DFT results

[DFT (PBEsol)] Hf₃TiC₄ in Pm3̄m: frequency of the lowest Γ-point optical mode (negative values denote imaginary frequencies) = 154.9 cm⁻¹, electron-phonon coupling constant λ = 0.208, average distance an electron travels between collisions at 300 K = 17.92 nm
[WC] chalcopyrite AgGaS₂, uniaxial strain ε = +0.75% along [001]: frequency of the lowest Γ-point optical mode (negative values denote imaginary frequencies) = 31.83 cm⁻¹
[r2SCAN meta-GGA] Ce2Rh in R-3m: frequency of the lowest Γ-point optical mode (negative values denote imaginary frequencies) = -26.46 cm⁻¹
[DFT (PBEsol)] Ag₃PS₄ in Pmn2₁, (001) in-plane biaxial strain of +1.5%: frequency of the lowest Γ-point optical mode (negative values denote imaginary frequencies) = 22.90 cm⁻¹
[PET-OMat-S (machine-learned potential)] Ti3PtCo2 in P4/mmm: frequency of the lowest Γ-point optical mode (negative values denote imaginary frequencies) = 58.98 cm⁻¹
[HSE06 hybrid DFT] α-WC, +2.4% [0001] uniaxial strain, lateral dimensions fixed: frequency of the lowest Γ-point optical mode (negative values denote imaginary frequencies) = 526.7 cm⁻¹
[HSE06 hybrid DFT] Be₂ZnCdSe₄ in I4̄: frequency of the lowest Γ-point optical mode (negative values denote imaginary frequencies) = 74.01 cm⁻¹
[r2SCAN+D3(BJ)-ATM] Al₄CO₄ in Cmc2₁, uniaxial strain ε = -1% along [010]: frequency of the lowest Γ-point optical mode (negative values denote imaginary frequencies) = 159.2 cm⁻¹, average ε∞ = 3.147, directionally averaged long-wavelength refractive index = 1.774; vs experiment: unstrained Al4CO4 (orthorhombic): refractive index = 2.01 (at 589 nm, greatest principal value)
[PET-OMat-S (machine-learned potential)] Hf₂PtNiGe₂ in P4̄m2: frequency of the lowest Γ-point optical mode (negative values denote imaginary frequencies) = 103.5 cm⁻¹, direction-averaged lattice contribution to the thermal conductivity at 300 K = 9.652 W/mK, lattice thermal conductivity perpendicular to the c axis at 300 K = 10.15 W/mK, phonon thermal conductivity along the c-axis at 300 K = 8.649 W/mK, average κL at 300 K (isotopically pure) = 9.856 W/mK
[PET-OMAD-S (machine-learned potential)] Zr₃CN₂ in P6̄2m: frequency of the lowest Γ-point optical mode (negative values denote imaginary frequencies) = 69.35 cm⁻¹
[HISS] CaGeN in P4/nmm, uniaxial strain ε = +1% along [001]: frequency of the lowest Γ-point optical mode (negative values denote imaginary frequencies) = 135.7 cm⁻¹
[SevenNet-0 (machine-learned potential)] NbMoGe4 in C2/m: frequency of the lowest Γ-point optical mode (negative values denote imaginary frequencies) = 16.17 cm⁻¹
[DFT (PBEsol)] Sr₂CuIrIn₄ in Amm2: frequency of the lowest Γ-point optical mode (negative values denote imaginary frequencies) = 69.82 cm⁻¹
[r2SCAN meta-GGA] BaRh2P2 in I4/mmm: frequency of the lowest Γ-point optical mode (negative values denote imaginary frequencies) = 80.06 cm⁻¹
[DFT (PBEsol)] ScIn2GaN4 in C2/m, +3% biaxial strain in the (010) plane: frequency of the lowest Γ-point optical mode (negative values denote imaginary frequencies) = -91.00 cm⁻¹
[MACE-MPA-0+D3(BJ) (machine-learned potential)] Zn₂GeTe₄ in I4̄2m, uniaxial strain ε = +1.5% along [100]: frequency of the lowest Γ-point optical mode (negative values denote imaginary frequencies) = 51.84 cm⁻¹
[PET-OMat-S (machine-learned potential)] Li₃YAs₂ in P3̄m1: frequency of the lowest Γ-point optical mode (negative values denote imaginary frequencies) = 123.3 cm⁻¹
[PET-OMat-S (machine-learned potential)] CsK₄Cl₅ in Immm: frequency of the lowest Γ-point optical mode (negative values denote imaginary frequencies) = 38.02 cm⁻¹
[PET-MAD-S 1.6 (machine-learned potential)] HfV₅ in P3̄m1: frequency of the lowest Γ-point optical mode (negative values denote imaginary frequencies) = 112.7 cm⁻¹
[DFT (PBEsol)] BaMg2In2 in I4/mmm, on the lattice of BaMg2Au2: frequency of the lowest Γ-point optical mode (negative values denote imaginary frequencies) = 87.08 cm⁻¹
[DFT (PBEsol)] ScTlGeBr₆ in P312: frequency of the lowest Γ-point optical mode (negative values denote imaginary frequencies) = 18.95 cm⁻¹, average ε∞ = 4.799, directionally averaged long-wavelength refractive index = 2.191
[r2SCAN meta-GGA] AgZnSO₄F in C2/c: frequency of the lowest Γ-point optical mode (negative values denote imaginary frequencies) = 25.72 cm⁻¹
[r2SCAN+rVV10] WS2 in R-3m: frequency of the lowest Γ-point optical mode (negative values denote imaginary frequencies) = 221.3 cm⁻¹
[DFT (PBEsol)] Y₂Ir₃Cu in R3̄m: frequency of the lowest Γ-point optical mode (negative values denote imaginary frequencies) = 61.45 cm⁻¹, ab-plane electron-phonon resistivity at 300 K = 38.05 micro-ohm cm, phonon resistivity ρph parallel to c at T = 300 K = 36.54 micro-ohm cm, electron-phonon coupling constant λ = 0.510, average distance an electron travels between collisions at 300 K = 3.424 nm